{"formula": "MnFe6Ge", "sg": "P-6m2", "case": "+2.4% axial strain in the [11-20] direction", "xc": "DFT-PBEsol", "remark": "doubtful: the cells may differ in a second way, such as a distortion that only some of them made, so their differences needn't come from the stated change", "N(E) within ~0.2 eV of EF [states/eV per atom]": 1.066}
{"formula": "Mg4Cd2STe5", "sg": "P3m1", "xc": "DFT-PBEsol", "enthalpy of formation [eV per atom]": -0.68}
{"formula": "C10H6B2F4N4", "sg": "C2/m", "case": "at a pressure of 2 GPa", "xc": "rVV10", "lowest optical phonon frequency at Γ (imaginary shown as negative) [cm-1]": 81.21}
{"formula": "Sc5Sb4Se", "sg": "I4/m", "case": "+1.5% uniaxial strain along [100]", "xc": "LAK", "N(E) within ~0.2 eV of EF [states/eV per atom]": 0.256}
{"formula": "AuSnSb", "sg": "P3m1", "xc": "DFT-PBEsol", "θD from elastic constants [K]": 157.5}
{"formula": "Ba3ZnTaNbO9", "sg": "P3m1", "xc": "DFT-PBEsol", "atomic volume [Å^3/atom]": 13.5}
{"formula": "C16H22Br6F2N2Si", "sg": "P-1", "xc": "SevenNet-l3i5+D3(BJ) (machine-learned potential)", "lowest optical phonon frequency at Γ (imaginary shown as negative) [cm-1]": 17.91}
{"formula": "TiTaMoCo", "sg": "Imm2", "xc": "DFT-r2SCAN", "enthalpy of formation [eV per atom]": -0.09}
{"formula": "CaIrGaSn", "sg": "Cmc2_1", "case": "at a pressure of 0.5 GPa", "xc": "r2SCAN+SOC", "N(E) within ~0.2 eV of EF [states/eV per atom]": 0.441}
{"formula": "Zn2OS", "sg": "I-42d", "xc": "DFT-r2SCAN", "hole conductivity effective mass (directional harmonic mean) [mₑ]": 0.549}
{"formula": "TaRhCoZn", "sg": "F-43m", "xc": "DFT-r2SCAN", "N(E) within ~0.2 eV of EF [states/eV per atom]": 0.378, "Fermi velocity averaged over the Fermi surface [10⁵ m/s]": 3.473, "degree of spin polarisation around EF [%]": 89.22, "largest on-site spin moment [Bohr magnetons]": 1.234}
{"formula": "Ta2W4C3N3", "sg": "P3m1", "xc": "PET-OMat-S (machine-learned potential)", "atomic volume [Å^3/atom]": 10.7}
{"formula": "Cd3HfSe2Br6", "sg": "P2_1/c", "xc": "DFT-PBEsol", "density [g/cm³]": 5.275, "mean nearest-neighbour (NN) spacing [angstrom]": 2.580, "lattice parameter a [angstrom]": 6.838, "unit-cell edge length b [angstrom]": 7.833, "c-axis length [angstrom]": 13.55, "lattice angle β of the conventional cell [°]": 90.02}
{"formula": "Y2OIBr", "sg": "C2/m", "xc": "rev-vdW-DF2", "atomic volume [Å^3/atom]": 27.2}
{"formula": "Cs2Rb2HgSb2", "sg": "R-3m", "xc": "DFT (LDA)", "enthalpy of formation [eV per atom]": -0.54}
{"formula": "Sc2OsNi", "sg": "P4/mmm", "xc": "DFT (LDA)", "enthalpy of formation [eV per atom]": -0.53}
{"formula": "ScTe", "sg": "P6_3/mmc", "xc": "WC", "N(E) within ~0.2 eV of EF [states/eV per atom]": 0.612}
{"formula": "Sn3Pb4SeTe6", "sg": "C2/m", "xc": "DFT-r2SCAN", "CBM effective mass [mₑ]": 0.17}
{"formula": "C4H20Al4Cl2P2O6", "sg": "P-1", "xc": "HSE06+D3", "density [g/cm³]": 1.601, "mean nearest-neighbour (NN) spacing [angstrom]": 1.281, "lattice parameter a [angstrom]": 5.184, "unit-cell edge length b [angstrom]": 9.407, "c-axis length [angstrom]": 9.504, "mean Al-site bond distance (CN = 2) [angstrom]": 1.775}
{"formula": "NaCa2GaO4", "sg": "I-42m", "xc": "DFT-HSE06", "remark": "doubtful", "hole conductivity effective mass (directional harmonic mean) [mₑ]": 3.596}
{"formula": "CdZn2HgSe3Te", "sg": "Cm", "case": "Cm configuration, 50% heteroatomic pairs", "xc": "vdW-DF-C09", "remark": "doubtful: it includes the strain energy of another functional's geometry", "enthalpy of formation [eV per atom]": -0.40}
{"formula": "MgZr2N", "sg": "C2/m", "xc": "DFT-HSE06", "N(E) within ~0.2 eV of EF [states/eV per atom]": 0.446, "Fermi velocity averaged over the Fermi surface [10⁵ m/s]": 4.152}
{"formula": "Cu3AsS3Se", "sg": "Amm2", "xc": "DFT-PBEsol", "N(E) within ~0.4 eV of EF [states/eV per atom]": 0.333, "energy relative to the Cm ordering [meV atom⁻¹]": 0.969}
{"formula": "InAl4PSb4", "sg": "I-4", "xc": "DFT-r2SCAN", "hole conductivity effective mass (directional harmonic mean) [mₑ]": 0.237}